Calculated properties

crystal, symmetry, case, method, calculated band gap [eV], measured
Al2SnTe, P-4m2, -, HSE06, 0.98, -
Tl2HfO3, P21/m, -, G0W0 with spin-orbit coupling, 2.40, -
HfPS, Immm, -, HSE06, 0.00, -
wurtzite-derived BeSiN₂, -, -, HSE06+D3, 6.47, -
LiNbO3-type TiZnO₃, R3c, -, HSE06, 4.57, TiZnO3 (R-3): band gap 3.1 eV
MoRb₂O₄, Pnma, start: r²SCAN, GW (G₀W₀@r2SCAN), 7.46, -
Cd₂HgSe₂S, Cmc2₁, -, r2SCAN+rVV10, 0.66, -
BaZn2O3, Cmcm, -, HSE06, 2.91, -